Calculated properties

compound, symmetry, system, theory, result, expt.
TaNbC, "P3m1, No. 156", -, PET-MAD-S 1.6 (machine-learned potential), volume per atom 14.0 A^3/atom, -
Suzuki-type Na6CdCl8, -, -, PBEsol+D3(BJ), longitudinal wave velocity of the polycrystalline aggregate 4.126 km/s; transverse sound velocity v_t of the polycrystalline aggregate 2.354 km/s; Debye temperature (elastic) 277.3 K, -
zinc-blende aluminum monophosphide(110), "F-43m, No. 216", 5.8 Å film, PBE0@PBE, calculated band gap E_g 1.71 eV, bulk AlP (F-43m): band gap 2.42 eV (298 K)
thortveitite (scandium pyrosilicate), -, "(110) surface plane, 15.4 Å film", DFT-LDA, valence band maximum below the vacuum level 7.48 eV, -
Hf3ZrO8, I-42m, "neutral Zr-on-Hf antisite (site 2 of 2), 48-atom cell, from the pure elements", DFT (PBE), formation energy 0.07 eV, -
ordered Si0.5Ge0.4Sn0.1, "R3m, No. 160", -, GFN1-xTB (tight binding), Hill-averaged shear modulus G_H 34.08 GPa; E_VRH 88.57 GPa; elastic constant C11 121.8 GPa; elastic constant C12 51.89 GPa; elastic constant C13 43.40 GPa; elastic constant C33 141.9 GPa, -
MoNiP, "P-62m, No. 189", -, r2SCAN meta-GGA, density of states within about 0.4 eV of the Fermi energy 0.622 states/eV per atom, -
ordered PbSe0.5Te0.5, "R-3m, No. 166", -, DFT-LDA, volume per atom 29.5 A^3/atom, -